Simulation summary

Ca2Mn(BO3)2 (#2); hybrid DFT (HSE06); calculated direct band gap 4.73 eV
Rb2SiOS2 (#12); hybrid DFT (HSE06); calculated direct band gap 4.63 eV; bandgap calculated with spin–orbit coupling (SOC) 4.58 eV